Calculated properties

At the PBE+D3(BJ) level, a Sc atom occupying a Zr lattice site in Zr₂HfSe₆ in P3̄m1 (substitution level 1/8) shows a substitution energy of -0.02 eV.
According to SevenNet-0 (machine-learned potential), Se substituting for S (next to 3 Cd and 1 Hg) in HgCdS2 in P63mc (1 in 16) has a substitution energy of 0.00 eV.
According to MACE-MPA-0 (machine-learned potential), an Al atom occupying a Sn lattice site in SnSi₉ in R3m (substitution level 1/4) has a substitution energy of -0.34 eV.
At the PET-MAD-S 1.6 (machine-learned potential) level, a Ga atom occupying a Sn lattice site in SnCs₂I₆ double perovskite (substitution level 1/4) shows a substitution energy of 0.66 eV.
At the r2SCAN level, a Se atom occupying a Te lattice site in NiSc₆Te₂ in P31m (substitution level 1/6) (remark: doubtful: it includes the strain energy of another functional's geometry) shows a substitution energy of -0.47 eV.
At the AM05 level, a Cl atom occupying a S lattice site in a sheet of TiHfS₂Se₂ (substitution level 1/12) (remark: doubtful: it includes the strain energy of another functional's geometry) shows a substitution energy of -0.60 eV.
According to LDA, a Ti atom occupying a Nb lattice site in AlB2-type NbB₂ in P6/mmm (+1.2% biaxial strain in the (0001) plane, 1/8 doping) (remark: doubtful: it includes the strain energy of another functional's geometry) has a substitution energy of -1.12 eV.
At the PBE+D3(BJ) level, a Sc atom occupying a La lattice site in 2H-LaBr₂ (substitution level 1/8) shows a substitution energy of 0.76 eV.